r2SCAN meta-GGA gives the (110) surface of Ti3P-type Nb3Si (space group P42/n) a vacuum work function of 3.66 eV. DFT (PBEsol) predicts that the (11-21) surface of ZrTi3 (space group P63/mmc) has a vacuum work function of 3.71 eV. r2SCAN meta-GGA predicts that YFe4Si2 (211) (space group Pnnm) has a vacuum work function of 3.98 eV. r2SCAN meta-GGA predicts that Ca3Al2Si2 (001) (space group Immm) has a vacuum work function of 2.12 eV. r2SCAN meta-GGA predicts that the (123) surface of Ca3Cu3Ga8 (space group Immm) has a vacuum work function of 3.82 eV. r2SCAN meta-GGA predicts that BaLa2O2 (01-13) (space group P-3m1) has a vacuum work function of 2.50 eV. DFT (PBEsol) predicts that La3MgBi5 (30-34) (space group P63/mcm) has a vacuum work function of 3.84 eV. r2SCAN meta-GGA gives MgCu2Ge2 (112) (space group I4/mmm) a vacuum work function of 4.66 eV. r2SCAN meta-GGA gives Hf3ZnO (130) (space group Cmcm) a vacuum work function of 3.94 eV. r²SCAN+rVV10 gives NiOsSb4 (010) (space group P2/m) a vacuum work function of 4.63 eV. r2SCAN meta-GGA gives Cu4AgZn5 (105) (space group P4/mmm) a vacuum work function of 4.76 eV. r2SCAN meta-GGA predicts that MgNi2Sb (21-30) (space group P63/mmc) (treated as non-magnetic) has a vacuum work function of 4.44 eV.